{"compound": "RbLaS2", "space_group": "R-3m, rhombohedral", "method": "r2SCAN+rVV10", "ΔHf [eV per atom]": -2.19}
{"compound": "Zn3NiO4", "space_group": "Cm, monoclinic", "method": "r2SCAN+U", "ΔHf [eV per atom]": -1.51}
{"compound": "RbAlO2", "space_group": "Pna21, orthorhombic", "method": "GGA-PBE", "ΔHf [eV per atom]": -2.51}
{"compound": "Co4Si", "space_group": "P-3m1", "method": "r²SCAN", "ΔHf [eV per atom]": 0.10}